## a-InGaZnO4 at a low density of 4.75 g/cm³, 24 In atoms, defect-free quenched configuration #7
LAK on r²SCAN geometries results
remark: such values missed their lab check, which had only other elements; a learned potential made the glass
mean absolute C_Q(¹¹⁵In) (all sites): 227 MHz
site-averaged magnitude of the ¹¹⁵In NMR quadrupolar coupling C_Q (17 sites with 5 O in the first coordination shell): 226 MHz
site-averaged magnitude of the ¹¹⁵In NMR quadrupolar coupling C_Q (5 sites with 6 O in the first coordination shell): 183 MHz